First-principles data

[DFT-r2SCAN] CsLiZnF6 [P312]: volume = 16.4 Å³ per atom
[optB88-vdW] AgCo2CuO4 [P-6m2], on the lattice of AgCuFe2O4: theoretical band gap Eg = 0.30 eV
[PBE0] SSeZr [P3m1], at 3 GPa: theoretical smallest direct gap = 2.525 eV
[DFT (LDA)] TiVBr6 [P-31m], on the lattice of HfVBr6: net magnetization = 0.00 μ_B/atom
[HISS] rhombohedral Ba2BiO6Sb (remark: without LO-TO splitting): highest-frequency Γ mode without LO–TO splitting = 744 cm-1
[r2SCAN+D3(BJ)] GeS2Se6Sn3 [P3m1], -0.8% biaxial strain in the (0001) plane: out-of-plane strain ε⊥ for the (0001) orientation = 0.648 %
[DFT-PBEsol] CsLiTe [Pnma]: theoretical band gap Eg = 2.29 eV
[MS2] Al2CaGaPt [I4mm]: volume = 19.3 Å³ per atom
[MACE-MPA-0 (machine-learned potential)] Ba4Bi2O [I4/mmm]: volume = 38.5 Å³ per atom
[optB88-vdW] Cl2F4K2Pt [I4/mmm]: volume = 18.9 Å³ per atom
[DFT-PBEsol] Al5As2N2P [R3m]: formation enthalpy = -0.49 eV atom⁻¹
[DFT-r2SCAN] magnesium germanium nitride (MgGeN2) [R3m] (remark: without LO-TO splitting): highest-frequency Γ mode without LO–TO splitting = 841 cm-1
[DD-RSH-CAM+SOC] Al2AsIn2PSb2 [C2]: theoretical band gap Eg = 1.37 eV
[DFT-r2SCAN] Sr2PbO4-type dicadmium stannate, +2.4% shear strain between [001] and [010]: strain energy = 1.353 meV/atom, shear stress τ = 1.420 GPa
[DFT (LDA)] Al5HfNi [P4/mmm]: formation enthalpy = -0.45 eV atom⁻¹
[rVV10] F2NbS2 [P-1], at 1 GPa (remark: without LO-TO splitting): highest-frequency Γ mode without LO–TO splitting = 558 cm-1